transition-state theory on HSE06-D3(BJ)//r²SCAN+rVV10 gives the reaction O-Ge(OEt)3* + NH3 → O-Ge(NH2)(OEt)2* + EtOH (co-reactant's ligand exchange; following O-H* + Ge(OEt)4 → O-Ge(OEt)3* + EtOH; the grafted Ge is bonded to one O of the surface) on α-cristobalite SiO2(101) with a single-silanol surface concentration of 4.9 × 10¹⁴ cm⁻² (in-plane supercell area of 1.63 nm²) (remark: r2SCAN+rVV10 missed its lab check on barriers; a higher saddle may lie on the way; the products lie above the transition state) a log10 of the rate constant of crossing the barrier in s⁻¹ (from the adsorbed state, 300 °C) of 4.0 and a log10 of the rate constant of crossing the barrier in s⁻¹ (from the adsorbed state, 400 °C) of 5.0. transition-state theory on rev-vdW-DF2//r²SCAN+rVV10 predicts that the reaction AlCl3(g) → AlCl2* + Cl* (dissociative adsorption) at two bonded surface atoms (bare Ge and bare Ge) on hydrogen-passivated germanium (110) surface outside the reaction site (A = 1.36 nm² per surface cell) (remark: r2SCAN+rVV10 missed its lab check on barriers) has a log10 of the rate constant of crossing the barrier in s⁻¹ (from the adsorbed state, 300 °C) of 10.7, a log10 of the rate constant of crossing the barrier in s⁻¹ (from the adsorbed state, 400 °C) of 11.0 and a log10 of the rate constant of crossing the barrier in s⁻¹ (from the adsorbed state, 500 °C) of 11.2.